DFT results

[HISS+SOC] Ag3BiO4 (Aem2) (remark: doubtful: it includes the strain energy of another functional's geometry): energy relative to the I-42m order = 14.06 meV/atom
[r2SCAN] PbCd2HgSe4 (C2, monoclinic): energy relative to the I-42m order = 1.129 meV/atom